DFT results

rock-salt NbC [Fm-3m], r2SCAN structure
functional: PBEsol + Boltzmann transport with a constant relaxation time
remark: the same calculation in r2SCAN missed its lab check on Hall coefficients for a constant mean free path
295 K ordinary Hall coeff. (low field, − for electrons, + for holes): -0.869 ×10⁻¹⁰ m³/C

tetragonal CoCaSi [P4/nmm], r²SCAN geometry
functional: r2SCAN + Boltzmann transport with a constant mean free path
remark: this method missed its lab check; without dispersion, so weakly bound layers or chains may lie too far apart
ordinary R_H (B ∥ a, B → 0, 295 K): 3.74 ×10⁻¹⁰ m³/C
ordinary part of the weak-field Hall coefficient at 295 K for H//c (R_H < 0 if electron-like): 2.19 ×10⁻¹⁰ m³/C
direction-averaged ordinary low-field Hall coefficient R_H at 295 K (negative for electrons): 3.22 ×10⁻¹⁰ m³/C

Sc4Ir7Si6 [Im-3m], r2SCAN structure
functional: PBEsol + Boltzmann transport with a constant mean free path
remark: the same calculation in r2SCAN missed its lab check; the mean Hall coefficient's sign depends on the scattering that is assumed
295 K ordinary Hall coeff. (low field, − for electrons, + for holes): 1.96 ×10⁻¹⁰ m³/C

cubic Be5Pd [F-43m], r²SCAN geometry
functional: r2SCAN + Boltzmann transport with a constant mean free path
remark: this method missed its lab check
295 K ordinary Hall coeff. (low field, − for electrons, + for holes): 7.37 ×10⁻¹⁰ m³/C

cubic BiAuLi2 [F-43m], r²SCAN geometry
functional: r2SCAN + spin-orbit coupling + Boltzmann transport with a constant mean free path
remark: the same calculation in r2SCAN missed its lab check; the lattice has imaginary phonons at 295 K in one or more functionals
295 K ordinary Hall coeff. (low field, − for electrons, + for holes): -34.7 ×10⁻¹⁰ m³/C

rhombohedral PtTe [R-3m], r²SCAN geometry
functional: r2SCAN + spin-orbit coupling + Boltzmann transport with a constant relaxation time
remark: the same calculation in r2SCAN missed its lab check on Hall coefficients for a constant mean free path; without dispersion, so weakly bound layers or chains may lie too far apart
ordinary R_H (B ∥ a, B → 0, 295 K): 1.72 ×10⁻¹⁰ m³/C
ordinary part of the weak-field Hall coefficient at 295 K for H//c (R_H < 0 if electron-like): 2.19 ×10⁻¹⁰ m³/C
direction-averaged ordinary low-field Hall coefficient R_H at 295 K (negative for electrons): 1.87 ×10⁻¹⁰ m³/C

orthorhombic Cd2PdLa [Cmcm], at the r2SCAN equilibrium geometry, lattice constants ordered a < c < b
functional: PBEsol + Boltzmann transport with a constant relaxation time
remark: the same calculation in r2SCAN missed its lab check on Hall coefficients for a constant mean free path; a component's sign depends on the scattering that is assumed; so anisotropic that a polycrystal's value can lie far from the mean
ordinary R_H (B ∥ a, B → 0, 295 K): -0.168 ×10⁻¹⁰ m³/C
low-field ordinary Hall constant at 295 K for a field applied along the b direction (positive if hole-like): 1.51 ×10⁻¹⁰ m³/C
ordinary part of the weak-field Hall coefficient at 295 K for H//c (R_H < 0 if electron-like): 2.15 ×10⁻¹⁰ m³/C
direction-averaged ordinary low-field Hall coefficient R_H at 295 K (negative for electrons): 1.17 ×10⁻¹⁰ m³/C

LuZn3 [Pnma], r2SCAN structure, axes b < a < c
functional: LAK + Boltzmann transport with a constant mean free path
remark: the same calculation in r2SCAN missed its lab check; a component's sign depends on the scattering that is assumed
ordinary R_H (B ∥ a, B → 0, 295 K): 2.79 ×10⁻¹⁰ m³/C
low-field ordinary Hall constant at 295 K for a field applied along the b direction (positive if hole-like): -0.273 ×10⁻¹⁰ m³/C
ordinary part of the weak-field Hall coefficient at 295 K for H//c (R_H < 0 if electron-like): 6.19 ×10⁻¹⁰ m³/C
direction-averaged ordinary low-field Hall coefficient R_H at 295 K (negative for electrons): 2.90 ×10⁻¹⁰ m³/C

Nb2Be17 [R-3m], r2SCAN structure
functional: r2SCAN + spin-orbit coupling + Boltzmann transport with a constant mean free path
remark: the same calculation in r2SCAN missed its lab check
ordinary R_H (B ∥ a, B → 0, 295 K): 4.11 ×10⁻¹⁰ m³/C
ordinary part of the weak-field Hall coefficient at 295 K for H//c (R_H < 0 if electron-like): 0.717 ×10⁻¹⁰ m³/C
direction-averaged ordinary low-field Hall coefficient R_H at 295 K (negative for electrons): 2.98 ×10⁻¹⁰ m³/C

W2N [I41/amd], r2SCAN structure
functional: LAK + Boltzmann transport with a constant relaxation time
remark: the same calculation in r2SCAN missed its lab check on Hall coefficients for a constant mean free path; the lattice has imaginary phonons at 295 K in one or more functionals
ordinary R_H (B ∥ a, B → 0, 295 K): -2.28 ×10⁻¹⁰ m³/C
ordinary part of the weak-field Hall coefficient at 295 K for H//c (R_H < 0 if electron-like): -1.37 ×10⁻¹⁰ m³/C
direction-averaged ordinary low-field Hall coefficient R_H at 295 K (negative for electrons): -1.98 ×10⁻¹⁰ m³/C

orthorhombic CdPdCa [Pnma], at the r2SCAN equilibrium geometry, lattice constants ordered b < a < c
functional: r2SCAN + spin-orbit coupling + Boltzmann transport with a constant relaxation time
remark: the same calculation in r2SCAN missed its lab check on Hall coefficients for a constant mean free path; a component's sign depends on the scattering that is assumed
ordinary R_H (B ∥ a, B → 0, 295 K): 0.077 ×10⁻¹⁰ m³/C
low-field ordinary Hall constant at 295 K for a field applied along the b direction (positive if hole-like): -1.42 ×10⁻¹⁰ m³/C
ordinary part of the weak-field Hall coefficient at 295 K for H//c (R_H < 0 if electron-like): -0.755 ×10⁻¹⁰ m³/C
direction-averaged ordinary low-field Hall coefficient R_H at 295 K (negative for electrons): -0.700 ×10⁻¹⁰ m³/C

β-MoB, structure optimized with r2SCAN, axes chosen so that b > a > c
functional: LAK + Boltzmann transport with a constant mean free path
remark: the same calculation in r2SCAN missed its lab check
ordinary R_H (B ∥ a, B → 0, 295 K): -0.575 ×10⁻¹⁰ m³/C
low-field ordinary Hall constant at 295 K for a field applied along the b direction (positive if hole-like): -0.580 ×10⁻¹⁰ m³/C
ordinary part of the weak-field Hall coefficient at 295 K for H//c (R_H < 0 if electron-like): -1.22 ×10⁻¹⁰ m³/C
direction-averaged ordinary low-field Hall coefficient R_H at 295 K (negative for electrons): -0.791 ×10⁻¹⁰ m³/C

hexagonal Sn4Rh6B [P63/mmc], r²SCAN geometry
functional: PBEsol + Boltzmann transport with a constant relaxation time
remark: the same calculation in r2SCAN missed its lab check on Hall coefficients for a constant mean free path; a component's sign depends on the scattering that is assumed; so anisotropic that a polycrystal's value can lie far from the mean
ordinary R_H (B ∥ a, B → 0, 295 K): 10.4 ×10⁻¹⁰ m³/C
ordinary part of the weak-field Hall coefficient at 295 K for H//c (R_H < 0 if electron-like): -5.48 ×10⁻¹⁰ m³/C
direction-averaged ordinary low-field Hall coefficient R_H at 295 K (negative for electrons): 5.14 ×10⁻¹⁰ m³/C

hexagonal Pb3AlZr5 [P63/mcm], r²SCAN geometry
functional: LAK + Boltzmann transport with a constant mean free path
remark: the same calculation in r2SCAN missed its lab check; the mean Hall coefficient's sign depends on the scattering that is assumed; so anisotropic that a polycrystal's value can lie far from the mean
ordinary R_H (B ∥ a, B → 0, 295 K): -2.59 ×10⁻¹⁰ m³/C
ordinary part of the weak-field Hall coefficient at 295 K for H//c (R_H < 0 if electron-like): 1.76 ×10⁻¹⁰ m³/C
direction-averaged ordinary low-field Hall coefficient R_H at 295 K (negative for electrons): -1.14 ×10⁻¹⁰ m³/C

FeB-type PtY, r2SCAN-optimized geometry with lattice parameters b < c < a
functional: HSE06 + Boltzmann transport with a constant mean free path
remark: the same calculation in r2SCAN missed its lab check; a component's sign depends on the scattering that is assumed
ordinary R_H (B ∥ a, B → 0, 295 K): 0.323 ×10⁻¹⁰ m³/C
low-field ordinary Hall constant at 295 K for a field applied along the b direction (positive if hole-like): -1.23 ×10⁻¹⁰ m³/C
ordinary part of the weak-field Hall coefficient at 295 K for H//c (R_H < 0 if electron-like): 0.317 ×10⁻¹⁰ m³/C
direction-averaged ordinary low-field Hall coefficient R_H at 295 K (negative for electrons): -0.195 ×10⁻¹⁰ m³/C

hexagonal PdLi [P-6m2], r²SCAN geometry
functional: r2SCAN + spin-orbit coupling + Boltzmann transport with a constant relaxation time
remark: the same calculation in r2SCAN missed its lab check on Hall coefficients for a constant mean free path; so anisotropic that a polycrystal's value can lie far from the mean
ordinary R_H (B ∥ a, B → 0, 295 K): -1.31 ×10⁻¹⁰ m³/C
ordinary part of the weak-field Hall coefficient at 295 K for H//c (R_H < 0 if electron-like): -1.70 ×10⁻¹⁰ m³/C
direction-averaged ordinary low-field Hall coefficient R_H at 295 K (negative for electrons): -1.44 ×10⁻¹⁰ m³/C

pyrite-type CuSe2, r²SCAN geometry
functional: r2SCAN + Boltzmann transport with a constant mean free path
remark: this method missed its lab check
295 K ordinary Hall coeff. (low field, − for electrons, + for holes): 2.03 ×10⁻¹⁰ m³/C

hexagonal Os2B3 [P63/mmc], r²SCAN geometry
functional: HSE06 + Boltzmann transport with a constant mean free path
remark: the same calculation in r2SCAN missed its lab check
ordinary R_H (B ∥ a, B → 0, 295 K): 5.30 ×10⁻¹⁰ m³/C
ordinary part of the weak-field Hall coefficient at 295 K for H//c (R_H < 0 if electron-like): -1.91 ×10⁻¹⁰ m³/C
direction-averaged ordinary low-field Hall coefficient R_H at 295 K (negative for electrons): 2.90 ×10⁻¹⁰ m³/C

B2 RhAl [Pm-3m], r2SCAN structure
functional: LAK + Boltzmann transport with a constant relaxation time
remark: the same calculation in r2SCAN missed its lab check on Hall coefficients for a constant mean free path; the mean Hall coefficient's sign depends on the scattering that is assumed
295 K ordinary Hall coeff. (low field, − for electrons, + for holes): 1.23 ×10⁻¹⁰ m³/C

tetragonal SnNi2Zr2 [P42/mnm], r²SCAN geometry
functional: HSE06 + Boltzmann transport with a constant relaxation time
remark: the same calculation in r2SCAN missed its lab check on Hall coefficients for a constant mean free path; the mean Hall coefficient's sign depends on the scattering that is assumed
ordinary R_H (B ∥ a, B → 0, 295 K): 7.09 ×10⁻¹⁰ m³/C
ordinary part of the weak-field Hall coefficient at 295 K for H//c (R_H < 0 if electron-like): 18.7 ×10⁻¹⁰ m³/C
direction-averaged ordinary low-field Hall coefficient R_H at 295 K (negative for electrons): 11.0 ×10⁻¹⁰ m³/C

orthorhombic Sn6Au4K [Fddd], r2SCAN-relaxed structure, a < b < c
functional: r2SCAN + spin-orbit coupling + Boltzmann transport with a constant relaxation time
remark: the same calculation in r2SCAN missed its lab check on Hall coefficients for a constant mean free path; so anisotropic that a polycrystal's value can lie far from the mean
ordinary R_H (B ∥ a, B → 0, 295 K): 8.63 ×10⁻¹⁰ m³/C
low-field ordinary Hall constant at 295 K for a field applied along the b direction (positive if hole-like): 13.8 ×10⁻¹⁰ m³/C
ordinary part of the weak-field Hall coefficient at 295 K for H//c (R_H < 0 if electron-like): 1.36 ×10⁻¹⁰ m³/C
direction-averaged ordinary low-field Hall coefficient R_H at 295 K (negative for electrons): 7.93 ×10⁻¹⁰ m³/C

tetragonal Ir2BaP2 [I4/mmm], r²SCAN geometry
functional: PBEsol + Boltzmann transport with a constant relaxation time
remark: the same calculation in r2SCAN missed its lab check on Hall coefficients for a constant mean free path; a component's sign depends on the scattering that is assumed
ordinary R_H (B ∥ a, B → 0, 295 K): 0.293 ×10⁻¹⁰ m³/C
ordinary part of the weak-field Hall coefficient at 295 K for H//c (R_H < 0 if electron-like): -0.756 ×10⁻¹⁰ m³/C
direction-averaged ordinary low-field Hall coefficient R_H at 295 K (negative for electrons): -0.056 ×10⁻¹⁰ m³/C

tetragonal YC2 [I4/mmm], r²SCAN geometry
functional: r2SCAN + spin-orbit coupling + Boltzmann transport with a constant mean free path
remark: the same calculation in r2SCAN missed its lab check
ordinary R_H (B ∥ a, B → 0, 295 K): -2.41 ×10⁻¹⁰ m³/C
ordinary part of the weak-field Hall coefficient at 295 K for H//c (R_H < 0 if electron-like): -2.04 ×10⁻¹⁰ m³/C
direction-averaged ordinary low-field Hall coefficient R_H at 295 K (negative for electrons): -2.28 ×10⁻¹⁰ m³/C

tetragonal TlPt5Si [P4/mmm], r²SCAN geometry
functional: r2SCAN + spin-orbit coupling + Boltzmann transport with a constant mean free path
remark: the same calculation in r2SCAN missed its lab check
ordinary R_H (B ∥ a, B → 0, 295 K): 6.00 ×10⁻¹⁰ m³/C
ordinary part of the weak-field Hall coefficient at 295 K for H//c (R_H < 0 if electron-like): 2.53 ×10⁻¹⁰ m³/C
direction-averaged ordinary low-field Hall coefficient R_H at 295 K (negative for electrons): 4.84 ×10⁻¹⁰ m³/C

orthorhombic AlNi2Lu2 [Immm], r2SCAN-relaxed structure, a < b < c
functional: r2SCAN + spin-orbit coupling + Boltzmann transport with a constant mean free path
remark: the same calculation in r2SCAN missed its lab check; so anisotropic that a polycrystal's value can lie far from the mean
ordinary R_H (B ∥ a, B → 0, 295 K): -3.96 ×10⁻¹⁰ m³/C
low-field ordinary Hall constant at 295 K for a field applied along the b direction (positive if hole-like): 2.64 ×10⁻¹⁰ m³/C
ordinary part of the weak-field Hall coefficient at 295 K for H//c (R_H < 0 if electron-like): 1.90 ×10⁻¹⁰ m³/C
direction-averaged ordinary low-field Hall coefficient R_H at 295 K (negative for electrons): 0.194 ×10⁻¹⁰ m³/C

Y2CoGa8 [P4/mmm], r2SCAN structure
functional: LAK + Boltzmann transport with a constant relaxation time
remark: the same calculation in r2SCAN missed its lab check on Hall coefficients for a constant mean free path; so anisotropic that a polycrystal's value can lie far from the mean
ordinary R_H (B ∥ a, B → 0, 295 K): -1.87 ×10⁻¹⁰ m³/C
ordinary part of the weak-field Hall coefficient at 295 K for H//c (R_H < 0 if electron-like): -3.54 ×10⁻¹⁰ m³/C
direction-averaged ordinary low-field Hall coefficient R_H at 295 K (negative for electrons): -2.42 ×10⁻¹⁰ m³/C

cubic Re3As7 [Im-3m], r²SCAN geometry
functional: r2SCAN + Boltzmann transport with a constant mean free path
remark: this method missed its lab check; the mean Hall coefficient's sign depends on the scattering that is assumed; the bands' parts of the mean Hall coefficient nearly cancel, so unequal scattering could change even its sign
295 K ordinary Hall coeff. (low field, − for electrons, + for holes): 2.43 ×10⁻¹⁰ m³/C

cubic Pt7Li [Fm-3m], r²SCAN geometry
functional: LAK + Boltzmann transport with a constant relaxation time
remark: the same calculation in r2SCAN missed its lab check on Hall coefficients for a constant mean free path; the mean Hall coefficient's sign depends on the scattering that is assumed
295 K ordinary Hall coeff. (low field, − for electrons, + for holes): -0.520 ×10⁻¹⁰ m³/C

Mg3Pd [P63cm], r2SCAN structure
functional: PBEsol + Boltzmann transport with a constant mean free path
remark: the same calculation in r2SCAN missed its lab check
ordinary R_H (B ∥ a, B → 0, 295 K): 0.952 ×10⁻¹⁰ m³/C
ordinary part of the weak-field Hall coefficient at 295 K for H//c (R_H < 0 if electron-like): -1.11 ×10⁻¹⁰ m³/C
direction-averaged ordinary low-field Hall coefficient R_H at 295 K (negative for electrons): 0.265 ×10⁻¹⁰ m³/C

orthorhombic GaAuCa [Pnma], at the r2SCAN equilibrium geometry, lattice constants ordered b < a < c
functional: PBEsol + Boltzmann transport with a constant mean free path
remark: the same calculation in r2SCAN missed its lab check; the mean Hall coefficient's sign depends on the scattering that is assumed
ordinary R_H (B ∥ a, B → 0, 295 K): 0.431 ×10⁻¹⁰ m³/C
low-field ordinary Hall constant at 295 K for a field applied along the b direction (positive if hole-like): -4.61 ×10⁻¹⁰ m³/C
ordinary part of the weak-field Hall coefficient at 295 K for H//c (R_H < 0 if electron-like): -2.94 ×10⁻¹⁰ m³/C
direction-averaged ordinary low-field Hall coefficient R_H at 295 K (negative for electrons): -2.38 ×10⁻¹⁰ m³/C

hexagonal NiHf5Sb3 [P63/mcm], r²SCAN geometry
functional: LAK + Boltzmann transport with a constant relaxation time
remark: the same calculation in r2SCAN missed its lab check on Hall coefficients for a constant mean free path; the mean Hall coefficient's sign depends on the scattering that is assumed; so anisotropic that a polycrystal's value can lie far from the mean
ordinary R_H (B ∥ a, B → 0, 295 K): 1.14 ×10⁻¹⁰ m³/C
ordinary part of the weak-field Hall coefficient at 295 K for H//c (R_H < 0 if electron-like): -13.0 ×10⁻¹⁰ m³/C
direction-averaged ordinary low-field Hall coefficient R_H at 295 K (negative for electrons): -3.58 ×10⁻¹⁰ m³/C

orthorhombic OsYB2 [Pnma], at the r2SCAN equilibrium geometry, lattice constants ordered b < a < c
functional: r2SCAN + spin-orbit coupling + Boltzmann transport with a constant relaxation time
remark: the same calculation in r2SCAN missed its lab check on Hall coefficients for a constant mean free path; a component's sign depends on the scattering that is assumed
ordinary R_H (B ∥ a, B → 0, 295 K): -2.01 ×10⁻¹⁰ m³/C
low-field ordinary Hall constant at 295 K for a field applied along the b direction (positive if hole-like): -4.87 ×10⁻¹⁰ m³/C
ordinary part of the weak-field Hall coefficient at 295 K for H//c (R_H < 0 if electron-like): -25.5 ×10⁻¹⁰ m³/C
direction-averaged ordinary low-field Hall coefficient R_H at 295 K (negative for electrons): -10.8 ×10⁻¹⁰ m³/C